First-principles data

Si(001) surface with a 2×1 surface unit cell and Cl termination, neutral S atom on Si's site, slab model with a 2.36 nm² lateral cell by rev-vdW-DF2//r²SCAN+rVV10 (remark: r2SCAN+rVV10 missed its lab check; includes a rearrangement of the surface) => segregation energy from the ninth to the third atomic layer (under a dimer row), negative if favourable -0.26 eV
clean Si(001)-(2×1) capped with a single atomic layer of Sb, neutral As atom on Si's site, slab model with a 2.36 nm² lateral cell by r²SCAN+rVV10 (remark: this method missed its lab check; includes a rearrangement of the surface) => segregation energy from the ninth to the third atomic layer (under a dimer row), negative if favourable 0.02 eV
clean Si(001)-(2×1) capped with a single atomic layer of Sb, neutral Al atom on Si's site, slab model with a 2.36 nm² lateral cell by r²SCAN+rVV10 (remark: this method missed its lab check; includes a rearrangement of the surface) => segregation energy from the ninth to the third atomic layer (under a dimer row), negative if favourable 0.07 eV